Simulation summary

| formula | space group | functional | volume per atom [Å^3/atom] |
|---|---|---|---|
| InGaAl₄P₂As₄ | Cm | r2SCAN | 22.9 |